Simulation summary

At the binary-encounter-Bethe (BEB) theory on G0W0 levels//ωB97X-D3(BJ) level, gaseous P(NH2)2 (name: diamidophosphorus) (remark: not checked against measurements) shows a total cross section for ionization by electron impact at 50 eV of 9.35 Å², a total cross section for ionization by electron impact at 70 eV of 9.68 Å², a total cross section for ionization by electron impact at 100 eV of 9.27 Å², a total cross section for ionization by electron impact at 200 eV of 7.21 Å², a total cross section for ionization by electron impact at 500 eV of 4.17 Å² and a total cross section for ionization by electron impact at 1000 eV of 2.51 Å².
According to binary-encounter-Bethe (BEB) theory on G0W0 levels//ωB97X-D3(BJ), gaseous AlHPh (name: hydrido(phenyl)aluminium) (remark: not checked against measurements) has a total cross section for ionization by electron impact at 50 eV of 17.8 Å², a total cross section for ionization by electron impact at 70 eV of 18.2 Å², a total cross section for ionization by electron impact at 100 eV of 17.2 Å², a total cross section for ionization by electron impact at 200 eV of 13.2 Å², a total cross section for ionization by electron impact at 500 eV of 7.56 Å² and a total cross section for ionization by electron impact at 1000 eV of 4.53 Å².
According to binary-encounter-Bethe (BEB) theory on Hartree-Fock orbitals with an ωB97M-V threshold, gaseous CoCp(PMe3) (name: (cyclopentadienyl)(trimethylphosphine)cobalt) (remark: not checked against measurements) has a total cross section for ionization by electron impact at 50 eV of 24.5 Å², a total cross section for ionization by electron impact at 70 eV of 26.2 Å², a total cross section for ionization by electron impact at 100 eV of 25.9 Å², a total cross section for ionization by electron impact at 200 eV of 21.1 Å², a total cross section for ionization by electron impact at 500 eV of 12.8 Å² and a total cross section for ionization by electron impact at 1000 eV of 7.89 Å².
According to binary-encounter-Bethe (BEB) theory on G0W0 levels//ωB97X-D3(BJ), gaseous ZrCl(NH2)2 (name: diamidochlorozirconium) (remark: not checked against measurements) has a total cross section for ionization by electron impact at 50 eV of 14.2 Å², a total cross section for ionization by electron impact at 70 eV of 14.7 Å², a total cross section for ionization by electron impact at 100 eV of 14.2 Å², a total cross section for ionization by electron impact at 200 eV of 11.1 Å², a total cross section for ionization by electron impact at 500 eV of 6.42 Å² and a total cross section for ionization by electron impact at 1000 eV of 3.87 Å².
At the binary-encounter-Bethe (BEB) theory on G0W0 levels//ωB97X-D3(BJ) level, gaseous TaH (name: tantalum monohydride) (remark: not checked against measurements; a ground state's spin is unsure) shows a total cross section for ionization by electron impact at 50 eV of 8.09 Å², a total cross section for ionization by electron impact at 70 eV of 7.79 Å², a total cross section for ionization by electron impact at 100 eV of 7.07 Å², a total cross section for ionization by electron impact at 200 eV of 5.18 Å², a total cross section for ionization by electron impact at 500 eV of 2.88 Å² and a total cross section for ionization by electron impact at 1000 eV of 1.71 Å².
At the binary-encounter-Bethe (BEB) theory on G0W0 levels//ωB97X-D3(BJ) level, gaseous TiCp(OH)2 (name: (cyclopentadienyl)dihydroxotitanium) (remark: not checked against measurements) shows a total cross section for ionization by electron impact at 50 eV of 18.7 Å², a total cross section for ionization by electron impact at 70 eV of 20.0 Å², a total cross section for ionization by electron impact at 100 eV of 19.7 Å², a total cross section for ionization by electron impact at 200 eV of 16.0 Å², a total cross section for ionization by electron impact at 500 eV of 9.59 Å² and a total cross section for ionization by electron impact at 1000 eV of 5.87 Å².
According to binary-encounter-Bethe (BEB) theory on G0W0 levels//ωB97X-D3(BJ), gaseous Al(NEtMe2) (name: (ethyldimethylamine)aluminium) (remark: not checked against measurements) has a total cross section for ionization by electron impact at 50 eV of 19.1 Å², a total cross section for ionization by electron impact at 70 eV of 19.2 Å², a total cross section for ionization by electron impact at 100 eV of 18.0 Å², a total cross section for ionization by electron impact at 200 eV of 13.7 Å², a total cross section for ionization by electron impact at 500 eV of 7.76 Å² and a total cross section for ionization by electron impact at 1000 eV of 4.64 Å².
At the binary-encounter-Bethe (BEB) theory on G0W0 levels//ωB97X-D3(BJ) level, gaseous W(NtBu)2(NMe2)2 (name: bis(tert-butylimido)bis(dimethylamido)tungsten (BTBMW)) (remark: not checked against measurements) shows a total cross section for ionization by electron impact at 50 eV of 49.9 Å², a total cross section for ionization by electron impact at 70 eV of 52.4 Å², a total cross section for ionization by electron impact at 100 eV of 50.7 Å², a total cross section for ionization by electron impact at 200 eV of 39.9 Å², a total cross section for ionization by electron impact at 500 eV of 23.3 Å² and a total cross section for ionization by electron impact at 1000 eV of 14.1 Å².
According to binary-encounter-Bethe (BEB) theory on G0W0 levels//ωB97X-D3(BJ), gaseous Te(tBu) (name: (tert-butyl)tellurium) (remark: not checked against measurements) has a total cross section for ionization by electron impact at 50 eV of 17.3 Å², a total cross section for ionization by electron impact at 70 eV of 17.6 Å², a total cross section for ionization by electron impact at 100 eV of 16.5 Å², a total cross section for ionization by electron impact at 200 eV of 12.5 Å², a total cross section for ionization by electron impact at 500 eV of 7.08 Å² and a total cross section for ionization by electron impact at 1000 eV of 4.23 Å².
According to binary-encounter-Bethe (BEB) theory on G0W0 levels//ωB97X-D3(BJ), gaseous MgCp(tBu) (name: (tert-butyl)(cyclopentadienyl)magnesium) (remark: not checked against measurements) has a total cross section for ionization by electron impact at 50 eV of 26.4 Å², a total cross section for ionization by electron impact at 70 eV of 27.4 Å², a total cross section for ionization by electron impact at 100 eV of 26.2 Å², a total cross section for ionization by electron impact at 200 eV of 20.2 Å², a total cross section for ionization by electron impact at 500 eV of 11.6 Å² and a total cross section for ionization by electron impact at 1000 eV of 6.99 Å².
At the binary-encounter-Bethe (BEB) theory on Hartree-Fock orbitals with an ωB97M-V threshold level, gaseous As(NH2)(NHtBu)2 (name: aminobis(tert-butylamino)arsine) (remark: not checked against measurements) shows a total cross section for ionization by electron impact at 50 eV of 29.4 Å², a total cross section for ionization by electron impact at 70 eV of 31.4 Å², a total cross section for ionization by electron impact at 100 eV of 30.6 Å², a total cross section for ionization by electron impact at 200 eV of 24.4 Å², a total cross section for ionization by electron impact at 500 eV of 14.3 Å² and a total cross section for ionization by electron impact at 1000 eV of 8.64 Å².